| Compound | System | Theory | Remark | Result |
|---|---|---|---|---|
| O_i in amorphous InGaZnO4 generated with a cooling rate of 3 K/ps | site hosting a peroxide anion at net defect charge 0, cation–O distances 2.02 Å (Ga) and 2.22 Å (In) for one atom, 2.16 and 2.24 Å (both In) for the other | HSE06 (relaxed in HSE06) | a learned potential made the glass; not checked against measurements, and a related check on crystals missed; one site in one model | effective correlation energy U -0.52 eV |
| C on Si's site near the interface of SiO2 on 4H-SiC(1-100) | 1.1 Å into the 4H-SiC from interface 1, at a site bonded to 3 C + 1 O | HISS | one site in one model; includes a wider rearrangement of the stack; its rebonding leaves an atom further out short of a bond; the same calculation in HSE06 missed its lab check | effective correlation energy U_eff at charge state +1 -0.21 eV |
| one N atom replacing one O atom in amorphous In-Ga-Zn oxide (In:Ga:Zn atomic ratio 1:4:1) | oxygen site, original nearest neighbors: Ga 1.91 Å, Zn 1.92 Å, In 2.44 Å | HSE06 (relaxed in HSE06) | a learned potential made the glass; not checked against measurements, and a related check on crystals missed; one site in one model | effective correlation energy U -0.09 eV |
| interstitial H near the interface of SiO2 on Si(001) under 1.5% biaxial compression | Δz = 8.3 Å into Si from interface 1, 2 Si bonded in the +1 state, 1 Si in the -1 state | r2SCAN | one site in one model; the same calculation in HSE06 missed its lab check | effective correlation energy U_eff at charge state 0 -0.08 eV |